* cubic Ir in No. 225, off-center O on Ir's site: PBEsol (remark: not checked against measurements; may not be converged with the cell's size) ΔEf relative to the most stable O site 0.00 eV
* SiF₃ on Mo(111): rev-vdW-DF2 q_Bader(ads) -0.90 e, ΔΦ_ads at an area of 1.2 nm² per adsorbate 0.30 eV, wavenumber of the stiffest harmonic adsorbate mode 627 cm^-1
* bare amorphous InGaZnO4, etch step CH3F(g) → CH3 (on 1 O) + F (on 1 In and 1 Zn) (CH3F breaking its C-F bond), 1.16 nm² cell: transition-state theory on rev-vdW-DF2//r²SCAN+rVV10 (remark: not checked against measurements; one patch of a glass that a learned potential made) log10 of the gas-surface reaction rate per open site in s⁻¹ at 1 Torr and 25 °C, gas phase as the initial state -14.9, log10 of the gas-surface reaction rate per open site in s⁻¹ at 1 Torr and 250 °C, gas phase as the initial state -7.8, log10 of the gas-surface reaction rate per open site in s⁻¹ at 1 Torr and 600 °C, gas phase as the initial state -3.7, log10 of the kinetic constant in s⁻¹ for the adsorbed molecule passing over the barrier at 25 °C -14.8, log10 of the kinetic constant in s⁻¹ for the adsorbed molecule passing over the barrier at 250 °C -3.4, log10 of the kinetic constant in s⁻¹ for the adsorbed molecule passing over the barrier at 600 °C 2.7
* surface decomposition of CHNH₂* to CNH₂* + H* on the Si termination of TaSi₂(101̄2): harmonic transition-state theory on optB88-vdW//rev-vdW-DF2 (remark: the same calculation in rev-vdW-DF2 missed its lab check on barriers; the surface itself rearranges) log10 of the forward rate constant in s⁻¹ at 200 °C 4.3, log10 of the forward rate constant in s⁻¹ at 300 °C 5.9, log10 of the forward rate constant in s⁻¹ at 400 °C 7.0, log10 of the reverse rate constant in s⁻¹ at 300 °C, per site at unit coverages 5.1
* gas-phase reaction SiF3Br → SiF3 + Br: a collision-limit estimate on ωB97M(2)//PBE0-D3(BJ) (remark: not checked against measurements) upper-limit estimate of log10(k∞ / s⁻¹) at T = 200 °C -28.7, upper-limit estimate of log10(k∞ / s⁻¹) at T = 300 °C -20.8, upper-limit estimate of log10(k∞ / s⁻¹) at T = 400 °C -15.2
* orthorhombic HfO₂ in No. 29, yttrium incorporated on the hafnium sublattice, net spin 2 μB at charge +1 and 1 μB at charge 0: HSE06 (remark: the same atoms are lower as another defect) generalized coordinate change ΔQ, charge states +1/0 3.12 amu^½ Å, largest atomic displacement between the +1 and 0 charge states 0.20 Å
* gas-phase addition reaction of MoO₂Cl₂ with N₂H₄ giving MoO(NH₂NH)(OH)Cl₂: CCSD(T)//ωB97X-D3(BJ) (remark: not checked against measurements; its basis overbinds saddles with such heavy atoms, so the barrier is probably too low) enthalpy barrier at 298 K with respect to the free reactants on the singlet potential energy surface 63.6 kJ/mol
* gas-phase dissociative ionization e⁻ + MeCpH → MeCp⁺ + H + 2 e⁻, parent molecule: 1-methylcyclopentadiene: ωB97M-V//ωB97X-D3(BJ) (remark: a ground state's spin is unsure) thermodynamic threshold (T = 0 K) 11.38 eV
* gaseous AlHI, name: hydridoiodoaluminium: ωB97M-V without VV10//ωB97X-D3(BJ) net dipole moment 1.50 D
* a-In–Ga–Zn–O with cation ratio In:Ga:Zn = 5:1:3, O atom (bonded to 2 In and 1 Zn; 3.80 Å from the defect) at an O vacancy holding two H (charge 0; as two H on metals; the missing O was bonded to 3 In and 1 Zn; nearest metals In at 1.9 Å, In at 2.5 Å, In at 2.5 Å, Zn at 2.6 Å and In at 3.6 Å): r2SCAN (remark: such values missed their lab check; a learned potential made the glass) oxygen-17 quadrupolar coupling C_Q 5.21 MHz, ηQ 0.61
* otherwise hydrogen-terminated Si(110) surface, band of the wag of AsH2 bonded to Si (one mode per cell) at the reacting site after the step AsH3(g) → AsH2* + H* (at two bonded surface atoms (bare Si and bare Si)), 1.3 nm² cell: rev-vdW-DF2 (remark: the product may have lower forms) harmonic frequency ω 561 cm^-1
* the reaction CH3N(CH3)CH2CHN(CH3)CH3* → CH3N(CH3)CH2CHN(CH2)CH3* + H* on Al/Co-terminated CoAl(110): rev-vdW-DF2 (remark: this method missed its lab check) energy barrier for the surface reaction from the adsorbed initial state 0.45 eV
* a free-standing (111) film of 3 cation layers cut from cubic P-43m ZrO2, bare, held to its symmetry: r²SCAN+rVV10 (remark: the same calculation in HSE06 missed its lab check; keeps its phase only while its symmetry is held; the k-mesh can miss a band edge) ionization energy (IE) from the bulk VBM to the higher of the two faces' vacuum levels 7.64 eV, ionization energy from the bulk VBM at the surface with the lower vacuum level 7.59 eV
* SrTiO₃ (perovskite, 8 f.u. cell, 4 Ca in place of Sr), one quasi-random cell, (001) film clamped to the lattice of SrVO3, space group Pm, pseudocubic axes a ≤ b: PBEsol (remark: not checked against measurements; the perovskite cell's tilts and polarity may come from its cation order; for one orientation of the dopants; the cell is polar, so this may be a frozen ferroelectric's response; omits the quantum motion that keeps real SrTiO3 non-polar; includes local shifts around the defects) ionic polarization P_ion (nominal charges) 20.8 μC/cm²
* the gas-phase reaction Cu(guan) → Cu + guan, guan: N,N'-diisopropyl-2-dimethylamidoguanidinato: PBE0-D3(BJ) (remark: not checked against measurements) ΔH_diss(298 K) of the bond 241.1 kJ/mol, reaction entropy at a temperature of 298 K and a pressure of 1 bar 139 J/(mol K)
* the aqueous equilibrium [Pb(H2O)6]²⁺ + CH2N5⁻ ⇌ [Pb(CH2N5)(H2O)4]⁺ + 2 H2O, ligand, in any protonation state: 5-aminotetrazolate: ωB97M-V/SMD//B3LYP-D4 with no outer waters (remark: this method missed its lab check; the method's mean absolute error on like measurements is 8.1 log units) log K for binding at 25 °C 5.2, ΔrG° at 25 °C -29.6 kJ/mol
* the sublimation 1/2 Sb2Cl10(s) → Cl5Sb(g) (SMILES [Cl][Sb-]1([Cl])([Cl])([Cl])[Cl+][Sb-]([Cl])([Cl])([Cl])([Cl])[Cl+]1), molecular crystal, space group P21/c, 4 formula units per primitive cell: r²SCAN-D4//rev-vdW-DF2 (remark: the same calculation in rev-vdW-DF2 missed its lab check on differences between like compounds) sublimation energy excluding zero-point and thermal contributions 67.6 kJ/mol, ΔH_sub(298 K) 62.7 kJ/mol
* α-cristobalite SiO₂(101) featuring 4.9 non-geminal silanols per nm², after F-for-OH exchange of 4.9 per nm², 1.63 nm² cell: r²SCAN+rVV10 mean Bader charge before modification of surface Si bonded to 1 F of the added atoms 3.35 e, mean QTAIM (Bader) atomic charge of surface Si in the modified surface, 1 added F attached 3.37 e, mean Si–O back-bond length before modification, for back bonds that stay intact, surface Si bonded to 1 of the added F 1.618 Å, average length of the unbroken Si–O back bonds after surface modification, for surface Si atoms with 1 added F attached 1.610 Å
* α-Sb₂Te₃, tungsten incorporated on the antimony sublattice: r²SCAN+rVV10 with HSE06 band edges (remark: a further charge may be stable; this method missed its lab check) sole stable charge state 0.00 e
* zinc blende AlAs in No. 216, carbon incorporated on the aluminum sublattice, charge +1, no free-carrier scattering, 1e20 defects/cm³: PBEsol (partly with r²SCAN force constants) + T-matrix and Boltzmann transport (remark: the same calculation in r2SCAN missed its lab check on dopants that give free carriers; the defect's scattering is probably a little low) lattice thermal conductivity κL at 300 K for a boundary mean free path of 20 nm 5.75 W/(m K), lattice thermal conductivity κL at 300 K for a boundary mean free path of 100 nm 11.9 W/(m K), lattice thermal conductivity κL at 300 K for a boundary mean free path of 1000 nm 24.2 W/(m K)
* isolated Li atom on substrate-free 1H-WSe₂ single layer with a same-side Se vacancy pair on nearest-neighbour sites of the upper face: HSE06+rVV10 on r²SCAN+rVV10 geometries (remark: the same calculation in r2SCAN+rVV10 missed its lab check) binding energy at the most stable site, relative to the free atom (positive = bound) 2.49 eV, relative energy of the permeation transition state (reference: isolated atom) 1.55 eV, relative energy of the deepest site (zero: adatom on pristine sheet) -1.31 eV, energy at the top of the pass-through path measured from the adatom state on the pristine monolayer 2.73 eV
* wurtzite ZnO with Li on 25% of the cation sites and Al on 25% of the cation sites, stress-free, one quasi-random Zn24Li12Al12O48 cell, single domain: r2SCAN (remark: not checked against measurements) stiffness coefficient C11 174 GPa, stiffness coefficient C12 84 GPa, stiffness coefficient C13 77 GPa, stiffness coefficient C33 178 GPa, stiffness coefficient C44 44 GPa
* uncovered (0001) face of ruthenium, C atom (bonded to 3 H and C) of intact adsorbed EtOH, coverage 0.99 per nm²: r²SCAN+rVV10 d_min(C–H) 1.09 Å, longest C–H bond 1.10 Å, C-C bond distance 1.50 Å, height above the topmost non-hydrogen atom of the adsorbate-free surface 3.3 Å
* HfBr₃ bound to the Si-terminated (210) face of HfSi (unit cell with b < c < a): rev-vdW-DF2 smallest bond length between Hf of the adsorbate and Si of the surface 2.63 Å, nearest-neighbour distance from adsorbate Hf to surface Hf 3.32 Å, smallest bond length between Br of the adsorbate and Hf of the surface 2.78 Å, maximum Hf–Br bond distance in the adsorbate 2.61 Å
* an isolated pair of neutral B and Mo atoms, lowest electronic state found, relative to the separate atoms: scalar-relativistic Hartree-Fock (remark: not checked against measurements) interaction energy at a separation of 0.4 Å 870.5 eV, interaction energy at a separation of 0.45 Å 629.8 eV, interaction energy at a separation of 0.5 Å 467.4 eV, interaction energy at a separation of 0.6 Å 272.6 eV, interaction energy at a separation of 0.7 Å 164.1 eV, interaction energy at a separation of 0.8 Å 98.91 eV
* the fcc Ir(111) / about 5 Å of melt-quenched TiN / fcc Ir(111) junction, the lowest in energy of 3 small samples, listed from the bottom up, close-packed rows parallel, the two leads aligned: RPBE (remark: the same calculation in r2SCAN missed its lab check; a learned potential made the glass; the film has reacted with the leads) minimum rigid work of separation over all cuts 3.42 J/m^2, relaxed work of separation at the weakest rigid cut 3.19 J/m^2, rigid W_sep of the interface between lower Ir and TiN 3.72 J/m^2, rigid-cut work of separation, TiN/upper Ir 3.73 J/m^2
* the transition state of the gas-phase silylation Pt(CH2CHCH2)2 + Si2H6 → Pt(CH2CHCH2)(SiH3) + SiH3CH2CHCH2, singlet path, step 2 of 2: ωB97X-D3(BJ) Pt–C distance (bond broken in the reaction) 2.20 Å, MBO of the Pt–C bond that breaks in the reaction 1.05, bond length d_Si–Si of the cleaving bond 3.30 Å, Mayer bond order of the Si-Si bond cleaved in the reaction 0.09, Pt–Si distance (bond formed in the reaction) 2.34 Å, Mayer bond order of the Pt–Si bond formed in the reaction 0.87
* gas-phase ligand exchange Ru(CH3)Cp(CO)2 + SiH2Cl2 → RuCpCl(CO)2 + SiH2ClCH3: transition-state theory with Eckart tunneling on PBE0-D3(BJ)//ωB97X-D3(BJ) (remark: not checked against measurements; part of the path wasn't followed, so the barrier may be higher) log10 rate constant (cm3 molecule-1 s-1, 100 °C, high-P limit) -33.8, log10 rate constant (cm3 molecule-1 s-1, 200 °C, high-P limit) -29.8, log10 rate constant (cm3 molecule-1 s-1, 300 °C, high-P limit) -27.2, log10 rate constant (cm3 molecule-1 s-1, 400 °C, high-P limit) -25.4
* cubic TiN in No. 225, in tension along [111], other stresses relaxed: r2SCAN (remark: past the first instability in r2SCAN) lateral strain normal to both the tensile axis and [11̄0] at 32.5% elongation -3.7 %, lateral strain normal to both the tensile axis and [11̄0] at 35% elongation -3.7 %, lateral strain normal to both the tensile axis and [11̄0] at 37.5% elongation -3.8 %, lateral strain normal to both the tensile axis and [11̄0] at 40% elongation -3.8 %, lateral strain normal to both the tensile axis and [11̄0] at 42.5% elongation -4.0 %, lateral strain normal to both the tensile axis and [11̄0] at 45% elongation -4.1 %
* clean GaAs(110), surface Ga atom (bonded to 3 As, and to O of the adsorbate; 0.5 Å below the adsorbate-free surface's top heavy atom) beside intact adsorbed EtOH, coverage 0.74 per nm²: r²SCAN+rVV10 d_min(Ga–As) 2.43 Å, longest Ga–As bond 2.45 Å, Ga–O(ads) bond length 2.08 Å
* antipolar orthorhombic Hf₀.₅Zr₀.₅O₂ (Pbca) with 3.12% of the cations replaced by Ta and 1.56% of the anions by N, stress-free, one quasi-random Zr16Hf15TaO63N cell: r²SCAN+rVV10 (remark: not checked against measurements) total energy difference with respect to the polar Pca2_1 polymorph -14.8 meV per formula unit
* 4H-SiC in P63mc, P on Si's site, 4H polytype, quasi-cubic (k) Si site, charge +1, no free-carrier scattering, 1e20 defects/cm³, 300 K, relaxation-time approximation: PBEsol (partly with r²SCAN force constants) + T-matrix and Boltzmann transport (remark: the same calculation in r2SCAN missed its lab check on dopants that give free carriers; the defect's scattering is probably a little low) frequency up to which the spectral thermal conductivity integrates to 50% of κ_lat 4.6 THz, phonon MFP at 50% thermal conductivity accumulation 1000 nm